[r2SCAN] ZrO2 + 6.25 at.% Y (cation basis), orthorhombic Pbca, antipolar, with 1.56% of O sites empty to balance the dopant charge, -2% biaxial strain relative to the polar phase's (001) plane, lowest-energy orientation for this phase, one Zr30Y2O63 SQS cell (remark: not checked against measurements): pseudocubic lattice parameter, shortest axis = 4.986 Å, pseudocubic lattice parameter b_pc, with a_pc ≤ b_pc ≤ c_pc = 5.190 Å, maximum pseudocubic lattice parameter = 5.293 Å
[r2SCAN+rVV10] Cl-terminated Si(100)-(2×1), one Cl per surface dimer atom, B2H6 adsorbed, 1.18 nm² supercell (remark: not checked against measurements): energy change on adsorption of the intact molecule (negative if bound) = -0.19 eV
[r2SCAN+rVV10] polar orthorhombic (Pca21) Hf0.5Zr0.5O2 with Ti on 6.25% of the cation sites, (111) film at 0% biaxial strain, one quasi-random Hf15Zr15Ti2O64 cell, uniform polarization reversal with the polar and spacer layers swapping roles (remark: another path to the same state is lower): transition-state cell volume normalized per cation site = 34.78 Å^3, calculated VBM–CBM gap (at the transition state) = 3.88 eV
[TASK] interstitial H in the near-interface region of the Al2O3/GaN(0001) system, a-Al2O3 on Ga-face GaN(0001), interface 1, 5.1 Å into the a-Al2O3, 1 O neighbours for q = +1, 1 Al for q = -1 (remark: one site in one model; includes a wider rearrangement of the stack; the same calculation in HSE06 missed its lab check): energy of the +1/-1 transition level relative to the valence-band edge of GaN = 2.62 eV
[r2SCAN with half a core hole] amorphous In-Ga oxide (In:Ga = 1:1), O atom (of a hydroxyl; neighbours Ga at 1.96 Å (which has 5 O), In at 2.09 Å (6 O); H at 1.008 Å; 1.01 Å from the defect) at interstitial H (charge +1; as a hydroxyl; nearest metals Ga at 2.5 Å, Ga at 2.7 Å, In at 2.7 Å, In at 2.7 Å and Ga at 2.8 Å), 1 eV broadening, energy scale calibrated to ZnO's measured peak (remark: not checked against measurements; a learned potential made the glass): oxygen K-edge photoabsorption cross section at peak 1 of 2 = 0.93 Mb, O K-edge XAS intensity at the top of peak 2 of 2 (as a cross section) = 1.34 Mb
[transition-state theory on rev-vdW-DF2//r2SCAN+rVV10] a-SiO2 (4.1 OH/nm²), (1,3-cyclohexadiene)(p-cymene)ruthenium adsorbed on a full inhibitor layer of acetic acid (bound by AcOH + OH* → C2H3O2* + H2O; 3.4 per nm²), 1.45 nm² supercell, gas pressure 10 Pa (remark: not checked against measurements; one patch of a glass that a learned potential made; the slab has a lower form; with estimated vibrations): lg θ_eq for molecular adsorption at 250 °C, with no reactions considered = -8.6
[harmonic transition-state theory on r2SCAN+rVV10//rev-vdW-DF2] reaction Ir(acac)* + O* → Ir(CH3C(O)CC(CH3)O)* + OH* on Ir(111), acac: acetylacetonate (remark: the same calculation in rev-vdW-DF2 missed its lab check on barriers): log10 of the forward rate constant in s⁻¹ at 200 °C, per site at unit coverages = 4.3, log10 of the forward rate constant in s⁻¹ at 300 °C, per site at unit coverages = 6.0, log10 of the forward rate constant in s⁻¹ at 400 °C, per site at unit coverages = 7.2, 300 °C reverse rate constant per site at unit coverages, log10(k/s⁻¹) = 6.3
[r2SCAN] a-InGaZnO4, O atom (bonded to 1 In, 1 Ga and 1 Zn; 2.44 Å from the defect) at an O vacancy (charge 0; the missing O was bonded to 2 Ga and 1 Zn; nearest metals Ga at 1.4 Å, Ga at 1.5 Å, Zn at 2.8 Å, In at 2.9 Å and In at 3.4 Å) (remark: not checked against measurements; a learned potential made the glass; includes a lasting rearrangement of the glass; with the core hole its sign may differ): initial-state O 1s core-level shift (CLS) from the mean O binding energy in the defect-free film = -0.28 eV, change in the atom's initial-state O 1s binding energy on introducing the defect = -0.39 eV
[r2SCAN] a-In2O3, H atom (of a hydroxyl; nearest O at 0.996 and 1.78 Å; its O has In at 2.24 Å (which has 6 O), In at 2.26 Å (6 O), In at 2.27 Å (6 O)) at interstitial H (charge -1; as a hydroxyl; nearest metals In at 2.9 Å, In at 2.9 Å, In at 2.9 Å, In at 3.0 Å and In at 3.0 Å) (remark: such values missed their lab check, which had only other elements; a learned potential made the glass; it may ionize in a larger cell; metals trap two of the electrons, and in HSE06 such forms are almost never as stable as charge +1; includes a lasting rearrangement of the glass): ²H NMR quadrupolar coupling parameter C_Q = 0.206 MHz, η_Q = 0.01
[r2SCAN+rVV10//rev-vdW-DF2] titanium monoboride [Pnma, orthorhombic] (remark: not checked against measurements): formation energy from the elements = -0.92 eV atom⁻¹ [observed: formation enthalpy -160.25 kJ/mol (298 K)]
[r2SCAN-D4//ωB97X-D3(BJ)] appearance of O⁺ from gaseous OsO2F2 under electron impact (co-products: OsOF2 + 2 e⁻) (remark: not checked against measurements): thermochemical onset at 0 K = 18.87 eV
[B2GP-PLYP-D3(BJ)//ωB97X-D3(BJ)] gas-phase dissociative ionization e⁻ + InMe(CF3) → In(CF3) + CH3⁺ + 2 e⁻ (remark: not checked against measurements): thermochemical onset at 0 K = 10.62 eV